Compound & Symmetry & Case & Theory & Remark & Result & expt. \\
\hline
orthorhombic Ac3Al2Sn2 & No. 71 & - & r2SCAN+rVV10 & - & bulk modulus K 57 GPa & - \\
CuHg2AlTe4 & I-4 & temperature: 300 & Boltzmann equation in r2SCAN+rVV10 & - & isotropic average of the lattice thermal conductivity tensor at 300 K (Boltzmann transport, r2SCAN meta-GGA) 1.16 W m-1 K-1; lowest principal lattice thermal conductivity at 300 K from the phonon Boltzmann equation with r2SCAN force constants 1.15 W m-1 K-1; ratio of largest to smallest principal lattice thermal conductivity at 300 K from the phonon Boltzmann equation at the r²SCAN level 1.03; mean relative spectral width of the phonon modes at 300 K from Boltzmann transport theory at the r²SCAN level 4.16 %; Wigner coherence term as a fraction of the total lattice thermal conductivity at 300 K (r2SCAN, Boltzmann transport) 5.92 % & - \\
hexagonal MgMoN2 & No. 194 & - & Boltzmann equation in r2SCAN & - & Wigner coherence term as a fraction of the total lattice thermal conductivity at 300 K (r2SCAN, Boltzmann transport) 0.25 %; ratio of largest to smallest principal lattice thermal conductivity at 300 K from the phonon Boltzmann equation at the r²SCAN level 2.20; lowest principal lattice thermal conductivity at 300 K from the phonon Boltzmann equation with r2SCAN force constants 30.53 W m-1 K-1; average frequency-normalised phonon broadening at 300 K at the r2SCAN level 0.4 %; Tr(κL)/3 (r2SCAN, T = 300 K) 55.02 W m-1 K-1 & - \\
tetragonal ZnAl2GeN4 & No. 121 & - & an optimally tuned hybrid with spin-orbit coupling & - & computed band gap 4.67 eV & - \\
thiospinel CuIr2S4 & No. 227 & - & r2SCAN & - & r.m.s. velocity on the Fermi surface 2.52 10⁵ m/s; plasma frequency for light polarized along a 2.28 eV; plasma frequency along the b axis 2.28 eV; unscreened plasma frequency along c 2.28 eV & - \\
rhombohedral KBO2 & No. 167 & - & Slack's formula on r2SCAN's elastic constants & - & Slack-model lattice thermal conductivity κL at 300 K 0.66 W m-1 K-1 & - \\
rhombohedral In3Se2 & No. 166 & - & r2SCAN+rVV10, harmonic & - & frequency of the lowest-lying optic mode at the Brillouin-zone centre (r²SCAN, imaginary taken as negative) 57 cm-1; highest q = 0 phonon frequency from the analytic part of the r2SCAN dynamical matrix 148 cm-1; min. cell-doubling phonon freq. (r2SCAN, imaginary as negative) 31 cm-1; r²SCAN minimum phonon frequency (negative if imaginary, otherwise set to 0) 0 cm-1; maximum phonon frequency (r2SCAN) 150 cm-1; r2SCAN phonon frequency averaged over all modes 92 cm-1 & - \\
orthorhombic Mo2As2O9 & No. 60 & - & r2SCANh & without LO-TO splitting & ω_max(Γ) 1047 cm-1 & - \\
monoclinic In2Te2Se & No. 9 & - & HSE06 & - & computed direct band gap 1.69 eV & - \\
Ca6TiO8 & Fm-3m & - & r2SCAN+rVV10 & - & density 3.35 g cm⁻³; formation energy ΔEcp relative to the most competing phases 22 meV/atom; cohesive energy (E_coh) 6.07 eV/atom & - \\
Ga2Te3 & Cc & - & an optimally tuned hybrid with spin-orbit coupling & - & computed band gap 1.33 eV & Ga2Te3 (sphalerite type, F-43m): band gap = 1.1 eV \\
orthorhombic ScTi2N3 & No. 71 & - & r2SCAN & - & phonon-limited resistivity at 300 K along the most conductive direction (r2SCAN, with any spin-orbit correction) 16.70 uOhm cm & - \\
(111)-oriented orthorhombic TiIrSi surface & No. 62 & - & r2SCAN & - & surface energy γ 2.39 J/m^2 & - \\
MgTi2O4 & R3m & - & r2SCAN & - & width of the transparency window above the lowest plasmon 2.99 eV; energy width of the hyperbolic regime 0.29 eV; CIELAB chroma C*ab 39; CIELAB L* 46; a* (redness/greenness) 26; colour coordinate b* 29 & - \\
monoclinic Fe2(C2O4)(HPO4)2·4H2O & No. 14 & - & PBEsol+DMFT at 600 K with no U on the anions & - & threshold energy hν for an absorption coefficient of 5 per μm (insulator, DMFT) 4.6 eV; α_DMFT(λ = 633 nm) 0.0 per μm; reflectivity at 633 nm (DMFT) 6 %; paramagnetic band gap in the DMFT optical calculation 2.7 eV; fraction of incident solar energy absorbed by the 200 nm insulating layer in DMFT 1 % & - \\
theta-TaN & P-6m2 & - & r2SCAN & - & ΔEf -1.34 eV/atom & TaN (phase not stated): formation enthalpy = -251 kJ/mol (single crystal, 298 K) \\
trigonal Sr2Cd6In & No. 164 & - & r2SCAN & - & density 6.74 g cm⁻³; formation energy ΔEcp relative to the most competing phases 32 meV/atom; cohesive energy (E_coh) 1.69 eV/atom; total density of states (TDOS) at EF 0.39 per eV per atom & - \\
monoclinic Pd8Au2Al & No. 12 & - & r2SCAN & - & electrical resistivity at 300 K 13.7 uOhm cm & - \\
BaSe3 & P-421m & (201) surface & r2SCAN+rVV10 & - & surface energy γ 0.58 J/m^2 & - \\
rhombohedral Y6C3Te2 & No. 166 & - & r2SCAN & - & ΔEf -0.89 eV/atom & - \\
monoclinic Ca2La3N4 & No. 12 & - & LDA & - & ΔEf -1.33 eV/atom & - \\
monoclinic Mg2CdSe3 & No. 9 & - & HSE06 & - & aa component of the lattice thermal conductivity tensor at 300 K (phonon Boltzmann equation, DFT-HSE06) 6.52 W m-1 K-1; lattice thermal conductivity along the b axis at 300 K from the Boltzmann transport equation with HSE06 5.68 W m-1 K-1; κL,c (300 K, BTE, HSE06) 6.48 W m-1 K-1; phonon mean free path at which the normalized cumulative κL reaches 0.5 (BTE with HSE06, T = 300 K) 138.5 nm; direction-averaged LTC in the isotopically pure limit at 300 K (phonon BTE at the HSE06 level) 6.33 W m-1 K-1; 4ph share of the total scattering rate of heat-carrying phonons at 300 K (HSE06 phonon BTE) 14.0 % & - \\
orthorhombic TlMoO2(PO4) & No. 70 & - & HSE06 with spin-orbit coupling where it matters, over all directions & - & conduction-band effective mass 3.59 mₑ & - \\
SrNb6O16 & Amm2 & - & G₀W₀@r2SCAN & - & electron complexity factor (G0W0) 1.7; me* (G0W0, lightest direction) 0.33 mₑ; G0W0 electron effective mass along the heaviest direction 3.60 mₑ; assured electron Fermi-surface complexity factor Nv*K* at the G₀W₀ level 1.5; assured conduction-band density of states effective mass in the G0W0 approximation 0.98 mₑ & - \\